Computed values

1. a-SiO₂ with a surface OH coverage of 4.1 per nm², reaction C2H2N3* + H* → triazole at a full inhibitor layer of 1,2,4-triazole (bound by triazole + OH* → C2H2N3* + H2O; 3.4 per nm²), 1.45 nm² cell: r2SCAN+rVV10 (remark: one patch of a glass that a learned potential made; the slab has a lower form) length of the O-Si bond created by the reaction, measured in the product 1.67 Å